a-SiO2 slab with 4.1 surface OH per nm², reaction O-H* + Hf(NMe2)4 → O-Hf(NMe2)3* + HNMe2 (Hf(NMe2)4 = tetrakis(dimethylamido)hafnium) at a full inhibitor layer of bis(dimethylamino)dimethylsilane (bound by SiMe2(NMe2)2 + H* → SiC4H12N* + C2H7N; 2.1 per nm²), less one molecule per cell,, slab cell with a surface area of 1.45 nm² / rev-vdW-DF2//r²SCAN+rVV10 (remark: not checked against measurements; from a constrained structure, not a true saddle; one patch of a glass that a learned potential made; the reference layer relaxed to a lower form; the slab has a lower form) / transition-state energy relative to the separated reactants: -0.44 eV / Ea from the adsorbed state: 0.23 eV
a-Si3N4 surface bearing 4.3 NH2 groups and 4.3 NH groups per nm², reaction N-H* + HfCp(NMe2)3 → N-Hf(C5H5)(NMe2)2* + HNMe2 (HfCp(NMe2)3 = (cyclopentadienyl)tris(dimethylamido)hafnium) at a full inhibitor layer of butyltrihydroxysilane (bound by Si(nBu)(OH)3 + NH2* → SiC4H11O3* + NH3; 3.4 per nm²), slab cell with a surface area of 1.16 nm² / optB88-vdW//r²SCAN+rVV10 (remark: not checked against measurements; from a constrained structure, not a true saddle; its edge-sharing tetrahedra may be unusually reactive; one patch of a glass that a learned potential made; the slab has a lower form) / transition-state energy relative to the separated reactants: 6.08 eV / Ea from the adsorbed state: 7.12 eV / inhibitor-induced shift in transition-state energy (inhibited minus uninhibited surface, each at its best site): 6.70 eV
bare Ru(0001) surface, reaction CoCp(CO)2 → C7H4CoO2* + H* (by C-H scission; CoCp(CO)2 = dicarbonyl(cyclopentadienyl)cobalt) at a full inhibitor layer of bis(dimethylamino)dimethylsilane (bound by SiMe2(NMe2)2 → SiC6H17N2* + ½ H2; 1.9 per nm²), slab cell with a surface area of 1.57 nm² / r²SCAN+rVV10 (remark: not checked against measurements; an unconfirmed saddle; the inhibitors move aside, over an unknown barrier) / transition-state energy relative to the separated reactants: 0.57 eV / Ea from the adsorbed state: 1.11 eV / inhibitor-induced shift in transition-state energy (inhibited minus uninhibited surface, each at its best site): 3.79 eV
pristine TiN(100), reaction MoCl5 → MoCl4* + Cl* at a full inhibitor layer of 1-hexyne (bound by BuCCH → C6H9* + ½ H2; 5.6 per nm²), less one molecule per cell,, slab cell with a surface area of 1.78 nm² / rev-vdW-DF2//r²SCAN+rVV10 (remark: not checked against measurements; from a constrained structure, not a true saddle; the inhibitors move aside, over an unknown barrier; the top may be a constrained point on the way into the layer) / transition-state energy relative to the separated reactants: -0.71 eV / inhibitor-induced shift in transition-state energy (inhibited minus uninhibited surface, each at its best site): 4.12 eV
bare W(110) surface, reaction Hf(OtBu)4 → Hf(OtBu)3* + OtBu* (Hf(OtBu)4 = tetrakis(tert-butoxo)hafnium) at a full inhibitor layer of ethanol (bound by EtOH → C2H5O* + ½ H2; 6.7 per nm²), less one molecule per cell,, slab cell with a surface area of 1.48 nm² / optB88-vdW//r²SCAN+rVV10 (remark: not checked against measurements; a higher saddle may lie on the way; an inhibitor lifts off the surface, over an unknown barrier; from a constrained structure, not a true saddle; includes a rearrangement of the surface; the inhibitors move aside, over an unknown barrier; the reference layer relaxed to a lower form) / transition-state energy relative to the separated reactants: 0.87 eV / Ea from the adsorbed state: 2.07 eV / inhibitor-induced shift in transition-state energy (inhibited minus uninhibited surface, each at its best site): 3.30 eV
a-HfO2 slab with 6.7 surface OH per nm², reaction [C4H9S]* + MoCl5 → Cl* + [C4H9S]MoCl4 at a full inhibitor layer of butanethiol (bound by BuSH + OH* → C4H9S* + H2O; 3.3 per nm²), slab cell with a surface area of 1.19 nm² / r²SCAN+rVV10 (remark: not checked against measurements; an unconfirmed saddle; one patch of a glass that a learned potential made) / transition-state energy relative to the separated reactants: -1.20 eV / Ea from the adsorbed state: 0.43 eV
a-Al2O3 slab with 7.2 surface OH per nm², reaction O-H* + MoCl5 → O-MoCl4* + HCl at a full inhibitor layer of ethanol (bound by EtOH + OH* → C2H5O* + H2O; 5.4 per nm²), less one molecule per cell,, slab cell with a surface area of 1.11 nm² / HSE06-D3(BJ)//r²SCAN+rVV10 (remark: not checked against measurements; from a constrained structure, not a true saddle; one patch of a glass that a learned potential made; the slab has a lower form) / transition-state energy relative to the separated reactants: 0.87 eV / Ea from the adsorbed state: 1.83 eV / inhibitor-induced shift in transition-state energy (inhibited minus uninhibited surface, each at its best site): 2.31 eV
bare C54-TiSi2(001) slab, reaction MoO2Br2 → MoO2* + Br* + Br* (in which further bonds part too), slab cell with a surface area of 1.57 nm² / RPBE//r²SCAN+rVV10 (remark: r2SCAN+rVV10 missed its lab check on barriers; a lower path may exist; its electronic state is in doubt; other bonds change too; the slab has a lower form) / transition-state energy relative to the separated reactants: -3.61 eV
bare Mo(110) surface, reaction Mo(CO)6 → Mo(CO)5* + CO* at a full inhibitor layer of methanesulfonic acid (bound by MeSO3H → CH3SO3* + ½ H2; 5.9 per nm²), less one molecule per cell,, slab cell with a surface area of 1.54 nm² / optB88-vdW//r²SCAN+rVV10 (remark: not checked against measurements; an unconfirmed saddle; the reference layer relaxed to a lower form) / transition-state energy relative to the separated reactants: 0.44 eV / Ea from the adsorbed state: 1.05 eV / inhibitor-induced shift in transition-state energy (inhibited minus uninhibited surface, each at its best site): 4.76 eV
bare Cu(111), reaction [C5H4N]* + Ru(tmm)(CO)3 → [C5H4N]Ru(tmm)(CO)2* + CO (Ru(tmm)(CO)3 = tricarbonyl(trimethylenemethane)ruthenium) at a full inhibitor layer of pyridine (bound by pyridine → C5H4N* + ½ H2; 4.7 per nm²), less one molecule per cell,, 1.48 nm² cell / rev-vdW-DF2//r²SCAN+rVV10 (remark: not checked against measurements; from a constrained structure, not a true saddle) / transition-state energy relative to the separated reactants: 2.77 eV / Ea from the adsorbed state: 3.26 eV